{"formula": "Mo(110) with 3.6×10¹⁴ cm⁻² I adsorbed on the terrace", "case": "etch step *MoI2 + *I → MoI3(g) (the Mo is an adatom, and takes I from the terrace), 1.12 nm² cell", "xc": "RPBE//r²SCAN+rVV10", "remark": "not checked against measurements; another form of the site takes a further ligand with no barrier", "reaction energy to the adsorbed products, before desorption [eV]": 0.01}